Calculated properties

crystal & symmetry & system & method & remark & energy of formation [eV] & lab value \\
\hline
Li$_3$Au & Fm$\bar{3}$m, No. 225 & neutral Li monovacancy (V$_\text{Li}$) (next to 8 Li), in the gold-rich limit, using a cell of 32 atoms & LDA & doubtful: it includes the strain energy of another functional's geometry & 0.22 & - \\
GeSi$_2$ & C2/m, No. 12 & neutral Ge monovacancy (V$_\text{Ge}$), -3% biaxial strain in the (001) plane (cubic {311}), 36-atom supercell, Ge-rich conditions & PBEsol & - & 2.52 & - \\
hexagonal CdTe & - & neutral Te monovacancy (V$_\text{Te}$), in the tellurium-rich limit, using a cell of 36 atoms & PET-OMAD-S (machine-learned potential) & doubtful & 2.50 & - \\
YAgMg & P31m, No. 157 & neutral Y monovacancy (V$_\text{Y}$), 27-atom supercell, referenced to the pure elements & r²SCAN & - & 0.62 & - \\
B2 CoAl & Pm-3m & neutral Co-on-Al antisite, 32-atom cell, Co-rich & r²SCAN & - & 0.58 & - \\
B3 MgO & - & neutral O self-interstitial (O$_\text{i}$), in the oxygen-rich limit, using a cell of 32 atoms & SevenNet-0 (machine-learned potential) & - & 1.58 & - \\
SnSe$_2$ & - & neutral Sn monovacancy (V$_\text{Sn}$) in a sheet, +0.5% in-plane biaxial strain, 36-atom supercell, Se-rich conditions & PBE+D3(BJ) & doubtful: it includes the strain energy of another functional's geometry & 2.72 & - \\
Si & I4$_1$/amd, No. 141 & neutral F at an interstitial site (F$_\text{i}$), in-plane strain: -0.8% biaxial, plane: (001), cell size: 32 atoms, μ$_i$ = μ$_i$(pure element) & WC & doubtful: it includes the strain energy of another functional's geometry & -1.46 & - \\
CaSO$_4$ & Pmn2$_1$, No. 31 & neutral O monovacancy (V$_\text{O}$) (site 1 of 3), 24-atom supercell, referenced to the pure elements & PBEsol & - & 3.06 & - \\
LuScSbBi & R3m, No. 160 & neutral Li at an interstitial site (Li$_\text{i}$), 28-atom supercell, referenced to the pure elements & SevenNet-l3i5 (machine-learned potential) & - & 0.27 & - \\
ordered Sr$_{0.5}$Ca$_{0.5}$CuO$_2$ & I4/mmm, No. 139 & neutral Sr monovacancy (V$_\text{Sr}$), 32-atom supercell, referenced to the pure elements & PET-OMat-S (machine-learned potential) & - & 6.89 & - \\
cubic Laves phase HfZn$_2$ & - & neutral Hf monovacancy (V$_\text{Hf}$), in the hafnium-rich limit, using a cell of 24 atoms & PBE & - & 1.49 & - \\
WMo3Se2Te6 & Pmm2 & neutral H interstitial, 24-atom cell, from the pure elements & LDA & doubtful: it includes the strain energy of another functional's geometry & 0.29 & - \\
SbTe$_2$I & Pmma, No. 51 & neutral Sb monovacancy (V$_\text{Sb}$), 32-atom supercell, referenced to the pure elements & PBEsol & doubtful & 0.77 & - \\
ordered In$_{0.75}$Ga$_{0.25}$Se & P3m1, No. 156 & neutral Ga monovacancy (V$_\text{Ga}$), 32-atom supercell, referenced to the pure elements & PBE+D3(BJ) & - & 2.21 & - \\
Sn2SSe & R-3m & neutral S vacancy, 28-atom cell, from the pure elements & MACE-MPA-0 (machine-learned potential) & - & 1.09 & - \\
wurtzite ZnO & P63mc & neutral O interstitial, 36-atom cell, O-rich & PBE & - & 1.81 & - \\
ordered W$_{0.875}$Mo$_{0.125}$ & P$\bar{4}$m2, No. 115 & neutral W-on-Mo antisite defect (W$_\text{Mo}$), in the molybdenum-rich limit, using a cell of 32 atoms & PET-MAD-S 1.6 (machine-learned potential) & - & -0.16 & - \\
cubic BAs & F-43m & neutral B-on-As antisite, 32-atom cell, As-rich & PBEsol & - & 2.52 & - \\
TiSb2 & I4/mcm & neutral H interstitial, 24-atom cell, Sb-rich & r²SCAN & - & 0.98 & - \\
MoN & P6$_3$/mmc, No. 194 & neutral N monovacancy (V$_\text{N}$), in the nitrogen-rich limit, using a cell of 32 atoms & r²SCAN & - & 1.57 & - \\
NiCu$_2$Al$_3$ & P2/m, No. 10 & neutral Al monovacancy (V$_\text{Al}$) (next to 6 Cu and 2 Ni), 24-atom supercell, referenced to the pure elements & PBE & - & 0.96 & - \\
WO$_3$ & Pm$\bar{3}$m, No. 221 & neutral O monovacancy (V$_\text{O}$), in the tungsten-rich limit, using a cell of 32 atoms & PBE & doubtful: it includes the strain energy of another functional's geometry & 0.37 & - \\
Rb$_2$IrF$_6$ & P$\bar{3}$m1, No. 164 & neutral F monovacancy (V$_\text{F}$), 27-atom supercell, referenced to the pure elements & SevenNet-l3i5 (machine-learned potential) & - & 3.57 & - \\
ordered CdSe$_{0.5}$Te$_{0.5}$ & R3m, No. 160 & neutral Cd monovacancy (V$_\text{Cd}$) (next to 1 Se and 3 Te), 32-atom supercell, referenced to the pure elements & PBEsol & doubtful: it includes the strain energy of another functional's geometry & 2.79 & - \\
hexagonal GeSb$_4$Te$_7$ & P$\bar{3}$m1, No. 164 & neutral O at an interstitial site (O$_\text{i}$), 36-atom supercell, referenced to the pure elements & PBE & doubtful: it includes the strain energy of another functional's geometry & -0.12 & - \\
demicheleite-(Cl) (BiSCl) & Pnma & neutral Cl vacancy, 24-atom cell, from the pure elements & PBE+D3(BJ) & - & 2.84 & - \\
In4TeSe2S & P3m1 & neutral Se vacancy (site 1 of 2), 32-atom cell, from the pure elements & LDA & - & 2.50 & - \\
GeSi5 & I-4m2 & neutral Ge vacancy, 30-atom cell, Ge-rich & MS2 & doubtful: it includes the strain energy of another functional's geometry & 4.01 & - \\
WC-type NbN & - & neutral N monovacancy (V$_\text{N}$), in the niobium-rich limit, using a cell of 36 atoms & PET-OMat-S (machine-learned potential) & - & 1.31 & - \\
ordered Ta$_{0.25}$Nb$_{0.75}$N & Imm2, No. 44 & neutral Nb monovacancy (V$_\text{Nb}$) (site 2 of 2), 32-atom supercell, referenced to the pure elements & r²SCAN & - & 2.19 & - \\
rhombohedral graphite (C) & R-3m & neutral C vacancy, 32-atom cell, from the pure elements & LDA & doubtful: it includes the strain energy of another functional's geometry & 8.51 & C (graphite, P63/mmc): vacancy formation energy = 7 eV \\